{"formula": "pristine CoSi2(111) terminated by a complete Si–Co–Si triple layer", "case": "surface Co atom (bonded to 7 Si, and to Br of the adsorbate; 0.5 Å below the adsorbate-free surface's top heavy atom; one of 2 alike) beside reacted SiBr4 (split into Br2Si (on Co and Si) and 2 × Br (on Co and Si)), adsorbed at a surface density of 0.91 × 10¹⁴ per cm²", "xc": "RPBE ΔSCF on r2SCAN+rVV10 geometries", "remark": "its lab check passed, but had no case like this; other products may be lower", "ΔEB(Co 2p3/2) relative to the substrate line [eV]": -0.26}
{"formula": "adsorbate-free Co (0001) facet", "case": "surface Co atom (bonded to 9 Co, and to C of the adsorbate; level with the adsorbate-free surface's top heavy atom; one of 3 alike) beside the adsorbed product of the step AlMe3 → AlMe2* + Me*, adsorbed at a surface density of 1.19 × 10¹⁴ per cm²", "xc": "RPBE ΔSCF on r2SCAN+rVV10 geometries", "remark": "its lab check passed, but had no case like this; the product may have lower forms; about the mean of a spin-split line", "ΔEB(Co 2p3/2) relative to the substrate line [eV]": -0.15}